* cubic MgS (space group F-43m), temperature: 300, mass of: S, mass: 127.6: Boltzmann equation in r2SCAN+rVV10, with S's mass set to 127.6 orientation-averaged phonon thermal conductivity at 300 K from the Boltzmann transport equation using r²SCAN and a modified mass for one element 34.17 W/m-K, phonon thermal conductivity κ_ph in the highest-κ direction at 300 K, from the Boltzmann equation with r2SCAN and a modified mass for one element 34.17 W/m-K, κ_lat along the lowest-conductivity axis (T = 300 K, BTE, r²SCAN, mass of one atomic species changed) 34.17 W/m-K, κ_L,max/κ_L,min at 300 K (r²SCAN, BTE, mass of one element modified) 1.00, κ_lat (avg., isotopically pure, 300 K, r2SCAN-BTE, mass of one element modified) 36.38 W/m-K, mean relative phonon linewidth at 300 K (BTE, r2SCAN, one element's mass changed) 0.63 %
* ZnSc2Se4 (space group Fd-3m), temperature: 300, mass of: Zn, mass: 209.0: Boltzmann equation in r2SCAN, with Zn's mass set to 209 orientation-averaged phonon thermal conductivity at 300 K from the Boltzmann transport equation using r²SCAN and a modified mass for one element 4.93 W/m-K, phonon thermal conductivity κ_ph in the highest-κ direction at 300 K, from the Boltzmann equation with r2SCAN and a modified mass for one element 4.93 W/m-K, κ_lat along the lowest-conductivity axis (T = 300 K, BTE, r²SCAN, mass of one atomic species changed) 4.93 W/m-K, κ_L,max/κ_L,min at 300 K (r²SCAN, BTE, mass of one element modified) 1.00, κ_lat (avg., isotopically pure, 300 K, r2SCAN-BTE, mass of one element modified) 5.02 W/m-K, mean relative phonon linewidth at 300 K (BTE, r2SCAN, one element's mass changed) 1.68 %
* Cu2CdSiSe2S2 (space group C2), temperature: 300, mass of: Cd, mass: 65.4: Boltzmann equation in r2SCAN, with Cd's mass set to 65.4 orientation-averaged phonon thermal conductivity at 300 K from the Boltzmann transport equation using r²SCAN and a modified mass for one element 3.41 W/m-K, phonon thermal conductivity κ_ph in the highest-κ direction at 300 K, from the Boltzmann equation with r2SCAN and a modified mass for one element 3.66 W/m-K, κ_lat along the lowest-conductivity axis (T = 300 K, BTE, r²SCAN, mass of one atomic species changed) 3.10 W/m-K, κ_L,max/κ_L,min at 300 K (r²SCAN, BTE, mass of one element modified) 1.18, κ_lat (avg., isotopically pure, 300 K, r2SCAN-BTE, mass of one element modified) 3.44 W/m-K, mean relative phonon linewidth at 300 K (BTE, r2SCAN, one element's mass changed) 3.22 %
* monoclinic OsSbSe (space group P21/c), temperature: 300, mass of: Se, mass: 109.0: Boltzmann equation in r2SCAN, with Se's mass set to 109 orientation-averaged phonon thermal conductivity at 300 K from the Boltzmann transport equation using r²SCAN and a modified mass for one element 21.62 W/m-K, phonon thermal conductivity κ_ph in the highest-κ direction at 300 K, from the Boltzmann equation with r2SCAN and a modified mass for one element 24.04 W/m-K, κ_lat along the lowest-conductivity axis (T = 300 K, BTE, r²SCAN, mass of one atomic species changed) 19.97 W/m-K, κ_L,max/κ_L,min at 300 K (r²SCAN, BTE, mass of one element modified) 1.20, κ_lat (avg., isotopically pure, 300 K, r2SCAN-BTE, mass of one element modified) 23.06 W/m-K, mean relative phonon linewidth at 300 K (BTE, r2SCAN, one element's mass changed) 0.19 %